Simulation summary

| compound | symmetry | system | functional | remark | result |
|---|---|---|---|---|---|
| scandium zinc gallium oxide (ScZnGaO4) | R3m | fluorine on the oxygen site (F_{O}) (next to 3 Sc and 1 Zn), 1 out of 16 | DFT (PBEsol) | - | computed widest gap near the Fermi level 2.115 eV; computed gap between filled and empty levels 0.000 eV |
| yttrium scandium indium nitride (Y3Sc2In3N8) | Cm | - | r²SCAN+D3(BJ)-ATM | - | computed widest gap near the Fermi level 1.428 eV; computed gap between filled and empty levels 1.428 eV |
| rubidium manganese bromide (Rb4MnBr6) | R-3c | neutral missing rubidium atom (V_{Rb}) (6-fold site), 44-atom simulation cell | DFT (PBEsol) | - | computed widest gap near the Fermi level 1.870 eV; computed gap between filled and empty levels 0.000 eV |
| RbSO2H | C2/m | neutral Rb vacancy (5-fold site), 40-atom cell | r2SCAN meta-GGA | doubtful | computed widest gap near the Fermi level 3.411 eV |